Computed values

## La:Hf0.5Zr0.5O2 in the antipolar Pbca phase, 12.5 cation% La, with compensating V_O on 3.12% of O sites, film constrained in plane to the (111) net of the polar phase, biaxially strained by -2%, own lowest-energy orientation, alloy modeled by one Hf14Zr14La4O62 SQS
r²SCAN+rVV10 results
mean q_B(La): 2.14 e
mean q_B(Hf): 2.71 e
mean q_B(Zr): 2.67 e
mean q_B(O): -1.35 e

## antipolar orthorhombic (Pbca) HfO2 with La on 6.25% of the cation sites, compensating vacancies on 1.56% of the O sites and uncompensated vacancies on 3.12% of the O sites, stress-free, one quasi-random Hf30La2O61 cell
r²SCAN+rVV10 results
mean q_B(La): 2.05 e
mean q_B(Hf): 2.64 e
mean q_B(O): -1.37 e